Computed values

At the DFT-PBE level, tetrataenite (FeNi) shows an electronic density of states near the Fermi level (within about 0.2 eV) of 0.636 states/eV per atom, an average v_F of 4.658 10⁵ m/s, a spin polarisation in the vicinity of the Fermi level of -45.50 %, a largest local spin magnetic moment μ_spin of 2.631 Bohr magnetons, a Drude plasma energy ħω_p averaged over directions of 6.333 eV and a bare in-plane plasma frequency ω_p,ab of 6.417 eV. Measurements on Fe0.5Ni0.5 (alloy, Fm-3m) find an ordered moment of 2.54 μB (single crystal, for Fe, 300 K, disordered, neutron scattering).
According to DFT-PBEsol, CoAgNi₂Ge₄ (cobalt silver nickel germanide) (space group Pm, No. 6) has an electronic density of states near the Fermi level (within about 0.2 eV) of 0.346 states/eV per atom.
At the DFT-PBEsol level, ZrSi3Ge4 (space group P3m1) (remark: doubtful) shows an electronic density of states near the Fermi level (within about 0.2 eV) of 0.162 states/eV per atom.
At the DFT-PBEsol level, PdNi₃Ge₂Si₂ (space group Pm, No. 6) (+2% uniaxial strain along [001]) shows an electronic density of states near the Fermi level (within about 0.2 eV) of 0.316 states/eV per atom, a strain energy of 1.618 meV/atom and a uniaxial stress (tension positive) of 1.870 GPa.
At the DFT-PBE level, Pt₂CuIn intermetallic (space group P4/mmm, No. 123) shows an electronic density of states near the Fermi level (within about 0.2 eV) of 0.254 states/eV per atom and an average v_F of 6.140 10⁵ m/s.
According to DFT-PBEsol, nickeline (NiAs) (space group P63/mmc) (-3% biaxial strain in the (0001) plane) has an electronic density of states near the Fermi level (within about 0.2 eV) of 0.498 states/eV per atom, a strain energy of 20.35 meV/atom and an average in-plane stress (σ_xx + σ_yy)/2 (tensile > 0) of -7.796 GPa.
At the PBE+D2 level, ferrous sulfide (FeS) (space group P6₃/mmc, No. 194) shows an electronic density of states near the Fermi level (within about 0.2 eV) of 0.995 states/eV per atom and an average v_F of 2.679 10⁵ m/s.
At the DFT-r2SCAN level, TaZrN₂ (tantalum zirconium nitride) (space group P3m1, No. 156) (at 6 GPa) shows an electronic density of states near the Fermi level (within about 0.2 eV) of 0.684 states/eV per atom and an average v_F of 2.981 10⁵ m/s.
At the DFT (LDA) level, HfTaS2Se2 (space group Pm) shows an electronic density of states near the Fermi level (within about 0.2 eV) of 0.349 states/eV per atom.
According to r2SCAN+rVV10, VWO₅ (vanadium tungsten oxide) (space group I4mm, No. 107) has an electronic density of states near the Fermi level (within about 0.2 eV) of 0.321 states/eV per atom.
At the DFT-PBE level, alpha-titanium (space group P6₃/mmc, No. 194) (+4.5% uniaxial strain along [11-20], other dimensions held) shows an electronic density of states near the Fermi level (within about 0.2 eV) of 1.143 states/eV per atom and an average v_F of 2.662 10⁵ m/s.
According to DFT-PBEsol, WNb₆ intermetallic (space group Fmmm, No. 69) has an electronic density of states near the Fermi level (within about 0.2 eV) of 1.187 states/eV per atom.
At the DFT-r2SCAN level, ordered Zr₀.₅Ti₀.₅N (space group P-6m2, No. 187) (+1.5% biaxial strain in the (0001) plane, other dimensions held) shows an electronic density of states near the Fermi level (within about 0.2 eV) of 0.277 states/eV per atom, an average v_F of 4.046 10⁵ m/s, a strain energy of 9.379 meV/atom and an average in-plane stress (σ_xx + σ_yy)/2 (tensile > 0) of 9.473 GPa.
At the DFT-r2SCAN level, ordered W₀.₈Mo₀.₂N (space group Cm, No. 8) (at 4 GPa) shows an electronic density of states near the Fermi level (within about 0.2 eV) of 0.504 states/eV per atom.
According to LDA (VWN), tetragonal WSi2 (space group I4/mmm) (+2% uniaxial strain along [001], other dimensions held) has an electronic density of states near the Fermi level (within about 0.2 eV) of 0.107 states/eV per atom.
At the DFT-PBE level, CSi3 (space group P3m1) (+2.4% biaxial strain in the (0001) plane) shows an electronic density of states near the Fermi level (within about 0.2 eV) of 0.110 states/eV per atom and an average in-plane stress (σ_xx + σ_yy)/2 (tensile > 0) of 5.294 GPa.
According to DFT-PBEsol, ordered W₀.₅Mo₀.₅N (space group P3m1, No. 156) (+3% biaxial strain in the (10-10) plane) (remark: doubtful: the average over energy may be far from the value at the Fermi level itself, and can even change the other way) has an electronic density of states near the Fermi level (within about 0.2 eV) of 0.667 states/eV per atom.
At the PBE+rVV10L level, ReAsBr (space group P-6m2) shows an electronic density of states near the Fermi level (within about 0.2 eV) of 1.014 states/eV per atom.
At the DFT-PBE level, ordered Si₁.₅Ge₀.₅C (space group Imm2, No. 44) (-2% biaxial strain in the (001) plane) shows an electronic density of states near the Fermi level (within about 0.2 eV) of 0.133 states/eV per atom and an average in-plane stress (σ_xx + σ_yy)/2 (tensile > 0) of -4.342 GPa.
At the DFT-PBEsol level, TiNbRu2 (space group Fm-3m) (at 15 GPa) (remark: doubtful) shows an electronic density of states near the Fermi level (within about 0.2 eV) of 0.744 states/eV per atom.
At the DFT-r2SCAN level, HfSnP2I2 (space group Pm) shows an electronic density of states near the Fermi level (within about 0.2 eV) of 0.252 states/eV per atom.
At the vdW-DF2 level, Ru₃Si (ruthenium silicide) (space group Fm-3m, No. 225) (on the lattice of Fe3Si) shows an electronic density of states near the Fermi level (within about 0.2 eV) of 1.242 states/eV per atom and an average v_F of 2.515 10⁵ m/s.
At the DFT-PBEsol level, a 2D sheet of PdNb₂S₄Se₂ shows an electronic density of states near the Fermi level (within about 0.2 eV) of 0.179 states/eV per atom.
At the DFT-PBE level, Ag5CuSn2 (space group Pm) (+2% biaxial strain in the (001) plane) (remark: doubtful: the k-mesh, or the interpolation on it, may be too coarse) shows an electronic density of states near the Fermi level (within about 0.2 eV) of 0.288 states/eV per atom.
According to DFT-r2SCAN, ZrW₂S₆ (zirconium tungsten sulfide) (space group P-3m1, No. 164) has an electronic density of states near the Fermi level (within about 0.2 eV) of 0.297 states/eV per atom.
At the DFT-PBEsol level, Co₂AgCu₂ intermetallic (space group R-3m, No. 166) (+2.25% shear strain between [0001] and [1-100]) shows an electronic density of states near the Fermi level (within about 0.2 eV) of 0.557 states/eV per atom, a spin polarisation in the vicinity of the Fermi level of -45.38 %, a largest local spin magnetic moment μ_spin of 1.614 Bohr magnetons, a strain energy of 0.842 meV/atom and a shear stress of 0.968 GPa.
At the PW91+SOC level, Cu₇In₃ intermetallic (space group C2, No. 5) (+2% uniaxial strain along [010]) shows an electronic density of states near the Fermi level (within about 0.2 eV) of 0.273 states/eV per atom.
According to DFT-PBEsol, CdZn9 (space group Amm2) has an electronic density of states near the Fermi level (within about 0.2 eV) of 0.244 states/eV per atom.
At the DFT-PBEsol level, TiTaC₂ (titanium tantalum carbide) (space group R-3m, No. 166) shows an electronic density of states near the Fermi level (within about 0.2 eV) of 0.292 states/eV per atom and an average v_F of 6.790 10⁵ m/s.
At the AM05 level, Pt₂Ni₂GeSi₃ (space group Pm, No. 6) (+1.5% uniaxial strain along [010]) shows an electronic density of states near the Fermi level (within about 0.2 eV) of 0.238 states/eV per atom.
According to PW91, VTi2GeSi5 (space group I4mm) (on the lattice of VW2GeSi5) has an electronic density of states near the Fermi level (within about 0.2 eV) of 0.664 states/eV per atom.
According to DFT-PBE, CoNi3B2 (space group Fmm2) (-1.5% uniaxial strain along [001]) has an electronic density of states near the Fermi level (within about 0.2 eV) of 0.705 states/eV per atom, a spin polarisation in the vicinity of the Fermi level of -15.28 %, a largest local spin magnetic moment μ_spin of 0.709 Bohr magnetons, a strain energy of 2.132 meV/atom and a uniaxial stress (tension positive) of -5.447 GPa.